First-principles data

We ran r2SCAN on an O atom (bonded to 2 In and 1 Zn; 2.87 Å from the defect) at an O vacancy holding two H (charge +2; as one H on metal and a hydroxyl; the missing O was bonded to 2 Ga and 1 Zn; nearest metals Ga at 1.8 Å, Zn at 2.0 Å, Ga at 2.7 Å, Zn at 3.1 Å and Zn at 3.6 Å) in a-InGaZnO4 at a low density of 5.24 g/cm³ (remark: not checked against measurements; a learned potential made the glass; without the cell's charged background, about 0.2 eV higher per unit of positive charge; with the core hole its sign may differ) and found that its initial-state O 1s binding-energy shift (relative to its element's mean in the defect-free film) is -0.62 eV and its initial-state O 1s binding-energy shift (relative to the same atom without the defect) is 0.23 eV.
We ran r2SCAN+rVV10 on the ligand transfer F* + BCl3 → Cl* + BFCl2, which hands Cl to a top Al atom (originally bonded to 5 F) on α-AlF3(01-12) at its fivefold site (1.92 nm² cell) (remark: this method missed its lab check on barriers; a lower path may exist; the saddle may be that of another motion) and found that its activation barrier (from the adsorbed state) is 0.46 eV, its transition-state energy (relative to the separated reactants) is -0.62 eV and its reverse barrier (from the adsorbed products) is 0.00 eV.
When an O atom (bonded to 3 Ga; 2.40 Å from the defect) at an O vacancy holding two H (charge 0; as two H on metals; the missing O was bonded to 3 Ga; nearest metals Ga at 1.6 Å, Ga at 1.8 Å, Ga at 2.7 Å, Ga at 2.8 Å and Ga at 3.4 Å) in a-Ga2O3 is calculated with r2SCAN (remark: not checked against measurements; a learned potential made the glass; with the core hole its sign may differ), the initial-state O 1s binding-energy shift (relative to its element's mean in the defect-free film) is 0.67 eV and the initial-state O 1s binding-energy shift (relative to the same atom without the defect) is -0.19 eV.
We ran r2SCAN on an ordered alloy with B on 1 of 8 Al sites in AlN (aluminum nitride) (P6_3mc, #186) (wurtzite structure, neutral Al7BN8 cell of symmetry P3m1, in tension along [0001], other stresses relaxed) (remark: past the peak, where the crystal may have given way) and found that its strain energy (at 9.1% tensile strain) is 86.9 meV/atom.
We ran r2SCAN+rVV10 on the reaction SiH3(g) + H* → SiH4(g) (abstraction by a radical) at a surface Ge atom next to Ge on H-terminated Si(001)-(2×1) (2.36 nm² cell) (remark: this method missed its lab check on barriers) and found that its activation barrier (from the adsorbed state) is 0.17 eV, its transition-state energy (relative to the separated reactants) is -0.03 eV, its reverse barrier (from the adsorbed products) is 0.96 eV and its overall barrier (largest rise from any state to a later one, desorption included) is 0.22 eV.
When Al_Si-O_i in diamond cubic Si (Fd-3m, #227) (charge 0, spin 1/2, about Cs symmetry, nucleus: Si with 4 Si at 2.31 to 2.36 Å, 2.31 Å from the atom with the most spin) is calculated with r2SCAN on HSE06 geometries (remark: this charge is never the stable one; probably depends on the cell's size; sensitive to the k-mesh), the net spin on the atom (in its Voronoi cell) is 0.030 electrons.
We ran HSE06 on As_Si-N_i in 4H-SiC (4H polytype, charge +1, spin 1/2, on the quasi-cubic site of Si, about C1 symmetry, nucleus: As with 4 C at 1.84 to 1.92 Å, part of the defect, 1.84 Å from the atom with the most spin) and found that its quadrupole coupling eQVzz/h of ⁷⁵As is -38.5 MHz, its field-gradient asymmetry η is 0.65, its net spin on the atom (in its Voronoi cell) is -0.001 electrons, its net s spin on the atom (in its PAW sphere) is -0.004 electrons, its net p spin on the atom (in its PAW sphere) is -0.018 electrons and its net d spin on the atom (in its PAW sphere) is 0.013 electrons.
We ran harmonic transition-state theory on r2SCAN+rVV10//rev-vdW-DF2 on cleavage of nitrogen from surface-bound CH3N, with CH3 and N both staying adsorbed, on RuAl(100) terminated by aluminum (remark: the same calculation in rev-vdW-DF2 missed its lab check on barriers) and found that its log10 of the forward rate constant in s⁻¹ (200 °C) is -5.8, its log10 of the forward rate constant in s⁻¹ (300 °C) is -2.4, its log10 of the forward rate constant in s⁻¹ (400 °C) is 0.0 and its log10 of the backward rate constant in s⁻¹ (300 °C, per site at unit coverages) is -6.0.
We ran LAK on r2SCAN geometries on a Ga atom (bonded to 5 O; to 4 O without the defect; 2.52 Å from the defect) at interstitial H (charge -1; as a hydroxyl; nearest metals Ga at 2.5 Å, Ga at 2.5 Å, Zn at 2.6 Å, Zn at 2.7 Å and Ga at 3.1 Å) in a-GaZnO (Ga:Zn = 2:1) (remark: such values missed their lab check; a learned potential made the glass; metals trap two of the electrons, and in HSE06 such forms are almost never as stable as charge +1; includes a lasting rearrangement of the glass) and found that its quadrupole coupling C_Q of ⁷¹Ga is 24.2 MHz.
We ran r2SCAN+rVV10 on one H2O molecule in amorphous Si46N32C26H28 (SiCN:H, [H] = 21 at.%) (at one cell's bottleneck, in a ring of 11 Si, 5 C and 6 N atoms, centred 1.71 Å from the nearest atom of the undisturbed glass, closest contact H to H 1.60 Å, at the transition state) (remark: the glass is a bond-switching model; for the intact gas, which may also react with the glass) and found that its Bader charge of the molecule is -0.07 e, its longest bond length in the molecule is 0.983 Å, its largest displacement of an atom of the glass is 0.42 Å and its strain energy of the glass is 0.21 eV.
We ran ωB97M-V/C-PCM//B3LYP-D4 on the cleavage of the Si-N bond in Si(NHSiH3)2(OH)-NHSiH3 (a Si3N4 model cluster) by aqueous F⁻ (3 further explicit waters, etchant at 1 mol/L, associative path) (remark: this method missed its lab check; the change with temperature is unreliable; ωB97M-V's Si-N barriers are far below those from measured etch rates) and found that its log10 of the Eyring rate per bond in s⁻¹ (80 °C, 1 mol/L of etchant) is 1.4.
We ran rev-vdW-DF2 on the band of the O-H stretch of weakly hydrogen-bonded OH bonded to Si (3 modes per cell) at the reacting site before the step O-H* + Hf(OMe)4 → O-Hf(OMe)3* + MeOH on α-cristobalite SiO2(101) surface with 4.9 single silanol groups per nm² (1.6 nm² cell) (remark: not checked against measurements) and found that its infrared intensity (per cell, field normal to the surface) is 50 km/mol.
When Li in place of Zn at the 180° domain wall on (10-10) in wurtzite ZnO (the zigzag inversion boundary IDB*, charge -1, one defect per 101 Å² of wall, wall moving held flat) is calculated with LDA on r2SCAN+rVV10 geometries (remark: not checked against measurements; uncorrected for its images' field, which can attract the wall), the barrier for the wall to step through the defect (easier direction) is 1.466 eV, the barrier for the wall to step through the defect (harder direction) is 1.590 eV, the highest overall climb for the wall to pass the defect (easier direction) is 1.658 eV and the highest overall climb for the wall to pass the defect (harder direction) is 1.666 eV.
When the reaction SiCl3OCH(CH2N(CH3)2)(CH3)* → SiCl2OCH(CH2N(CH3)2)(CH3)* + Cl* on Ni/Si-terminated NiSi(111) is calculated with harmonic transition-state theory on rev-vdW-DF2 (remark: this method missed its lab check on barriers; it probably has a faster way to split), the log10 of the forward rate constant in s⁻¹ (200 °C) is 2.7, the log10 of the forward rate constant in s⁻¹ (300 °C) is 4.5, the log10 of the forward rate constant in s⁻¹ (400 °C) is 5.7, the log10 of the backward rate constant in s⁻¹ (300 °C, per site at unit coverages) is -6.1 and the log10 of the reaction probability per collision from the gas (300 °C) is -2.3.
When an Al atom (in C2H6Al; bonded to 2 C, and to 3 N of the surface) of the adsorbed product of the step N-H* + AlMe3 → N-AlMe2* + CH4 on β-Si3N4 (0001) with surface densities of 6.0 nm⁻² for NH2 and 6.0 nm⁻² for NH (coverage 0.67 per nm²) is calculated with PBEsol ΔSCF on r2SCAN+rVV10 geometries (remark: not checked against measurements; the product may have lower forms), the core-level Al 2p3/2 binding-energy shift (relative to Al bonded to 3 C in gaseous AlMe3) is -2.77 eV.
When wurtzite AlN with Ga on 16.7% of the cation sites and Gd on 16.7% of the cation sites (stress-free, one quasi-random Al32Ga8Gd8N48 cell) is calculated with PBEsol (remark: the same calculation in r2SCAN+rVV10 missed its lab check), the electromechanical coupling kt² is 7.6 %.
We ran a collision-limit estimate on ωB97M(2)//PBE0-D3(BJ) with Lindemann falloff on the gas-phase reaction IrCp(CO)2 → Ir(CO)2 + Cp (remark: not checked against measurements; far from the other functionals; spin-orbit coupling is treated only roughly) and found that its log10 of an upper bound on the rate constant in s⁻¹ (300 °C, in 100 Pa of N2) is -19.9.
When the reaction OH* → H* + O* on Co/Si-terminated CoSi(100) precovered with 15.4 Si per nm² (1.17 nm² cell) is calculated with harmonic transition-state theory on optB88-vdW//rev-vdW-DF2 (remark: the same calculation in rev-vdW-DF2 missed its lab check on clean surfaces' barriers; the surface itself rearranges; the barrier may be too high, as the path starts above the reactants' lowest state), the log10 of the forward rate constant in s⁻¹ (200 °C) is 0.7, the log10 of the forward rate constant in s⁻¹ (300 °C) is 2.7 and the log10 of the forward rate constant in s⁻¹ (400 °C) is 4.1.
When the reaction Al(CH3)(Cp)* → Al(Cp)* + CH3* on Al-terminated γ-TiAl(110) is calculated with harmonic transition-state theory on optB88-vdW//rev-vdW-DF2 (remark: the same calculation in rev-vdW-DF2 missed its lab check on barriers), the log10 of the forward rate constant in s⁻¹ (200 °C) is 12.2, the log10 of the forward rate constant in s⁻¹ (300 °C) is 12.2, the log10 of the forward rate constant in s⁻¹ (400 °C) is 12.3 and the log10 of the backward rate constant in s⁻¹ (300 °C, per site at unit coverages) is 11.2.
We ran RPBE//rev-vdW-DF2 on Cu(CH3) adsorbed on Al-terminated θ-CuAl2(001) (remark: the same calculation in rev-vdW-DF2 missed its lab check) and found that its formation energy (against Cu(s), CH4(g) and H2(g)) is 0.79 eV.
We ran B2GP-PLYP-D3(BJ)//ωB97X-D3(BJ) on gaseous Cu(acac)(OH2) (name: (acetylacetonato)(aqua)copper) (remark: not checked against measurements; the double hybrid and the other functionals disagree) and found that its vertical ionization energy is 8.14 eV.
When the Al + Ni system (two neutral atoms in free space) (lowest electronic state found, the interaction energy over the bare nuclei's repulsion) is calculated with scalar-relativistic r2SCAN (remark: not checked against measurements), the screening function (0.2 Å apart) is 0.266, the screening function (0.25 Å apart) is 0.212, the screening function (0.3 Å apart) is 0.166, the screening function (0.35 Å apart) is 0.131, the screening function (0.4 Å apart) is 0.104 and the screening function (0.45 Å apart) is 0.0840.
We ran ωB97M-V//ωB97X-D3(BJ) on TaF4(OH)⁻(g) → TaF3(OH)⁻(g) + F(g) (remark: not checked against measurements) and found that its dissociation energy at 0 K is 5.41 eV.
We ran r2SCAN ΔSCF on HSE06 geometries on a Si atom (bonded to 1 F at 1.58 Å and 3 O at 1.61 Å; bonded to the added F; 5.7 Å into the amorphous SiO2 from the interface) at a Si dangling bond (backed by three O) with added F (charge 0; 5.6 Å into the amorphous SiO2 from the interface) in a stack of (001) silicon with a nitrided SiO2 dielectric (remark: atoms' shifts narrowly missed their lab check; one small model of the interface; the frozen core made Si's shifts 12% too large in test molecules; includes this model's interface dipole) and found that its core-level Si 2p binding-energy shift (relative to the mean line inside the Si without the defect) is 4.59 eV.